Simulation summary

When migration of the copper interstitial in zircon-type HfSiO4 (path: the lowest for long-range travel along one line, charge +2) is calculated with r²SCAN (remark: not checked against measurements), the migration barrier is 0.32 eV and the migration volume (positive if pressure raises the barrier) is 0.7 Å³.
When the Mo (bcc) Sigma 13 (320)[001] STGB is calculated with RPBE (remark: the same calculation in r2SCAN missed its lab check), the grain boundary energy is 1.726 J/m².
We ran ωB97M(2)//PBE0-D3(BJ) on the gas-phase reaction Ta(NtBu)(NEt2)3 → Ta(NtBu)(NHEt)(NEt2)2 + C2H4 (remark: not checked against measurements) and found that its activation enthalpy at 298 K (one step) is 278.1 kJ/mol.
When Ti(cyclo[CCHCHCHCHCH]) adsorbed on Al-terminated γ-TiAl(110) is calculated with optB88-vdW//rev-vdW-DF2 (remark: the same calculation in rev-vdW-DF2 missed its lab check), the formation energy (against Ti(s), CH4(g) and H2(g)) is 5.38 eV.
When the aqueous cleavage of the Ge-H bond of GeH(GeH3)F-H (a cluster model of germanium) by F⁻ (3 further explicit waters, etchant at 1 mol/L, associative path) is calculated with ωB97M-V/SMD//B3LYP-D4 (remark: this method missed its lab check; the change with temperature is unreliable; a lower path may exist; ωB97M-V's barriers for Ge and SiGe are far above those from measured etch rates), the Gibbs energy barrier at 80 °C (largest rise from the reactants or any minimum reached first) is 174.1 kJ/mol and the log10 of the Eyring rate per bond in s⁻¹ (80 °C, 1 mol/L of etchant) is -12.9.
When the process BF3(OH2)(g) + e⁻ → BF2(OH2)(g) + F⁺(g) + 2e⁻ is calculated with ωB97M-V//ωB97X-D3(BJ) (remark: not checked against measurements), the thermochemical threshold energy at 0 K is 24.87 eV.
We ran HISS on nitrogen replacing oxygen (NO) in β-Ga2O3 (O site in a shell of 4 Ga, mean radius 2.01 Å, charge states 0 and -1 with net moments of 1 μB and 0 μB respectively, the 0 state being metastable) (remark: such barriers missed their lab check, and real ones can be far lower) and found that its classical capture barrier from the configuration-coordinate curves (electron capture at charge 0) is 0.24 eV and its Marcus capture barrier (electron capture at charge 0) is 0.28 eV.
When V_O defect in the interface region of a-Al2O3 on a-InGaZnO4 (mixed Ga/Zn coordination (2 Ga, 2 Zn), 5.1 Å inside a-InGaZnO4 from interface 1) is calculated with HSE06 (remark: one site in one model; shallow levels aren't counted; includes a wider rearrangement of the stack; a lower structure may be missing), the stable charge across the gap of amorphous InGaZnO4 is 2 e.
When the reaction N2H4* + Cl* → NH2NH* + HCl* on Ir(111) is calculated with optB88-vdW//rev-vdW-DF2 (remark: not checked against measurements), the reaction energy (each species adsorbed separately) is 0.81 eV.
We ran LDA on Ruddlesden-Popper Ca3Ti2O7 ((001) film at +2% biaxial strain, space group Cmc21, the ideal Ruddlesden-Popper cell's axes a ≤ b) (remark: not checked against measurements) and found that its lattice constant a is 3.862 Å, its lattice constant b is 3.862 Å, its lattice constant c is 18.722 Å, its volume per formula unit is 139.64 Å³ and its mean bond angle at the anions that join octahedra is 155.5 degrees.
We ran r²SCAN+rVV10//rev-vdW-DF2 on the reaction Ru(acac)3* + H* → Ru(acac)2* + Hacac* on Ru(0001) precovered with 7.5 H per nm² (1.59 nm² cell, Hacac: acetylacetone (enol), acac: acetylacetonate) (remark: the same calculation in rev-vdW-DF2 missed its lab check on clean surfaces' barriers; the barrier may be too low, as DFT didn't follow the whole path; DFT didn't follow the whole path) and found that its activation barrier from the separately adsorbed reactants is 1.30 eV.
We ran ωB97M(2)//PBE0-D3(BJ) on the gas-phase reaction Al(MeCp)I2 → Al(MeCp)I + I (remark: not checked against measurements) and found that its reaction enthalpy at 298 K is 315.4 kJ/mol.